Simulation summary

KCu2Sc3Se6 (C2/m); r2SCAN; formation energy: -1.48 eV per atom